DFT results

| Formula | System | Functional | Bond length from Ta to the ligand's alcohol O [Å] | d<sub>min</sub>(Ta–O_carboxyl) [Å] | Length of the longest tantalum–carboxyl oxygen bond [Å] | Minimum tantalum–oxygen bond length to an OH ligand [Å] | Longest Ta–OH bond length [Å] |
|---|---|---|---|---|---|---|---|
| [Ta(C<sub>4</sub>H<sub>3</sub>O<sub>6</sub>)(OH)<sub>3</sub>]⁻ in aqueous solution | distorted octahedral, singlet, ligand bound by 1 alcohol O and 2 carboxyl O, protonated at alcohol O; ligand, in any protonation state: L-tartrate | B3LYP-D4/C-PCM with no outer waters | 1.977 | 2.149 | 2.162 | 1.924 | 1.933 |